Cd3Hg2S3Se2 (C2), (100) surface, 9.4 Å film / PBEsol / ionization energy: 5.84 eV